ZrVCu in Amm2
functional: r2SCAN
mean Bader basin volume (Zr): 16.1 Å³
mean Bader basin volume (V): 15.3 Å³
mean Bader basin volume (Cu): 16.8 Å³

PtCu2AuZn4 in Pmm2
functional: r2SCAN
plasma frequency: 7.58 eV
rms Fermi velocity: 10.7 ×10⁵ m/s
resistivity times mean free path: 9.46 ×10⁻¹⁶ Ω m²
lowest plasma frequency: 6.34 eV
highest plasma frequency: 8.55 eV
resistivity times mean free path along best axis: 7.61 ×10⁻¹⁶ Ω m²

Hf6IrSb2 in P-62m
functional: r2SCAN
plasma frequency: 3.54 eV
rms Fermi velocity: 4.52 ×10⁵ m/s
resistivity times mean free path: 18.0 ×10⁻¹⁶ Ω m²
lowest plasma frequency: 1.87 eV
highest plasma frequency: 5.53 eV
resistivity times mean free path along best axis: 7.55 ×10⁻¹⁶ Ω m²

Ag6ZnAl in P-6m2
functional: r2SCAN
quadrupole coupling size (Al): 0.348 MHz
highest NQR line (Al): 0.104 MHz

AlB2-type CaSi2
functional: r2SCAN
density: 2.62 g/cm³
measured: CaSi2 (R-3m): density = 2.5 g/cm³ (298 K)

Co3Ni in P-6m2
functional: r2SCAN
elastic constant (C11): 392 GPa
elastic constant (C12): 172 GPa
elastic constant (C13): 124 GPa
elastic constant (C33): 411 GPa
elastic constant (C44): 93.5 GPa

La2YAlC in P4/mmm
functional: r2SCAN
nearest neighbours (Y–C): 2.47 Å
nearest neighbours (La–C): 2.61 Å
nearest neighbours (La–Al): 3.59 Å

C10H4AgN2S8 in Pnnm
functional: r2SCAN+rVV10
unscreened plasma energy of free electrons: 0.81 eV
least unscreened plasma energy over polarisations: 0.11 eV
lowest plasmon: 0.65 eV
interband onset: 1.04 eV
width of clear window above plasmon: 0.39 eV
sunlight absorbed by an opaque piece: 82 %

Sr2Cu4Ga3Ge in P-4m2
functional: r2SCAN
permittivity at 633 nm (ε1): -15
permittivity at 633 nm (ε2): 14

Sr2MnUS5 in Cmc21
functional: r2SCAN
band centre from the valence band top (filled shells, S 3p): -2.92 eV

NbCr3Ga2C2 in P3m1
functional: r2SCAN
magnetisation: 0.17 T
spin polarisation at Fermi level: -15 %

NaTiF4 in Pbcn
functional: r2SCAN+U
gap slope with pressure: -6.2 meV/GPa
computed gap slope with log volume: 0.33 eV
computed least direct gap slope with log volume: 0.20 eV
log moment slope with log volume: 0.04
hydrostatic bulk modulus: 52.8 GPa

SrCdGeSe4 in Ama2
functional: r2SCAN+rVV10
computed least direct gap: 1.79 eV
measured: band gap = 1.9 eV (orthorhombic)

SmIrIn in P-62m
functional: r2SCAN
states at Fermi level with spin-orbit coupling: 0.71 per eV per atom

BiAl(BO3)2 in C2
functional: r2SCAN
hole mass (along a): 1.7 m_e
hole mass (along b): 2.4 m_e
hole mass (normal to the ab plane): 11 m_e

Fe14AlSi in P4/mmm
functional: r2SCAN
volume: 11.7 Å³ per atom

peretaite (CaSb4O4(SO4)2(OH)2·2H2O)
functional: r2SCAN+rVV10 shifted to the HSE06 gap
refractive index at long wavelengths: 1.87
electronic permittivity: 3.50
refractive index at 589 nm: 1.91
birefringence at long wavelengths: 0.077
birefringence at 589 nm: 0.087
Abbe number: 32

ordered Cs0.25Na0.75Li3GeO4 in I4/m
functional: r2SCAN
electron effective mass: 0.51 electron masses

CsSiF5 in Imm2
functional: r2SCAN with spin–orbit coupling
valence spin splitting: 0.00 meV
conduction spin splitting: 0.00 meV

TaPd4Cu in C2/m
functional: r2SCAN
mean Bader basin volume (Ta): 12.7 Å³
mean Bader basin volume (Pd): 16.0 Å³
mean Bader basin volume (Cu): 11.6 Å³

Y5Cu4In in P4/mmm
functional: r2SCAN
elastic constant (C11): 115 GPa
elastic constant (C12): 46.8 GPa
elastic constant (C13): 52.8 GPa
elastic constant (C33): 113 GPa
elastic constant (C44): 38.3 GPa
elastic constant (C66): 37.5 GPa

Ti2CTe in R3m
functional: r2SCAN
states at the Fermi level: 0.23 per eV per atom

LaZnGa4 in Cmcm
functional: r2SCAN
colour CIELAB (L*): 86
colour CIELAB (a*): 0.00
colour CIELAB (b*): 2
colour CIELAB (C*): 2

LaMgPt2Zn2 in P-3m1
functional: r2SCAN
field gradient Vzz (La): -7.57 ×10²¹ V/m²
field gradient's asymmetry (La): 0.00
quadrupole coupling size (La): 37.7 MHz
highest NQR line (La): 8.08 MHz
field gradient Vzz (Mg): 0.76 ×10²¹ V/m²
field gradient's asymmetry (Mg): 0.00

PbZnO2 in Pmn2_1
functional: r2SCAN+rVV10
mean Bader charge (Pb): 1.23 e
mean Bader charge (Zn): 1.27 e
mean Bader charge (O): -1.25 e

YSc2ZrO in P4/mmm
functional: r2SCAN
quadrupole coupling size (O): 0.431 MHz
highest NQR line (O): 0.128 MHz

Na2SrPuBr8 in P2/m
functional: r2SCAN+U
magnetic moment: 0.33 μB per atom

Zr4GeTe4 in C2/m
functional: HSE06
computed band gap: 0.00 eV

HfVFe in Amm2
functional: r2SCAN
net spin moment (with spin-orbit coupling): 0.78 μB per formula unit

V2Mo2Al3 in R-3m
functional: r2SCAN
states at the Fermi level per eV per atom of its element (V 3d): 1.46
states at the Fermi level per eV per atom of its element (Mo 4d): 0.84
states at the Fermi level per eV per atom of its element (Al 3p): 0.25

Au3Bi2Sb2 in C2/m
functional: r2SCAN+rVV10
colour CIELAB (L*): 85
colour CIELAB (a*): 0.00
colour CIELAB (b*): 2
colour CIELAB (C*): 2

Sc2MgTiC in P4/mmm
functional: r2SCAN
electrons per atom (filled shells, Sc 3d): 1.9
band centre from the Fermi level (filled shells, Sc 3d): -1.43 eV
electrons per atom (filled shells, Ti 3d): 2.8
band centre from the Fermi level (filled shells, Ti 3d): -1.40 eV
electrons per atom (filled shells, C 2p): 3.6
band centre from the Fermi level (filled shells, C 2p): -2.75 eV